Computed values

Sc2TaNbO8 (P2) by DFT-PBEsol => effective mass of electrons 1.96 m0
WZrSTe3 (P3m1, #156) by r2SCAN+rVV10 => c44 16.08 GPa, Poisson's ratio (Hill) 0.234